| compound | symmetry | functional | formation energy [eV/atom] |
|---|---|---|---|
| ScCo<sub>2</sub>B<sub>2</sub> | #139 | r2SCAN | -0.56 |
| MgSnP<sub>2</sub> | #115 | r2SCAN | -0.40 |